Calculated properties

Q: What does r2SCAN on HSE06 geometries give for the magnesium-sulfur pair (Mg_{Hf}–S_{O}) in baddeleyite-type HfO2 (charge +1, spin 1/2, on the O site with 3 Hf at a mean 2.08 Å, about C1 symmetry, nucleus: O with 3 Hf at 2.06 to 2.16 Å, 2.57 Å from the atom with the most spin) (remark: this charge is never the stable one)?
A: The quadrupole coupling eQVzz/h of ¹⁷O is 1.16 MHz and the net spin on the atom (in its Voronoi cell) is 0.094 electrons.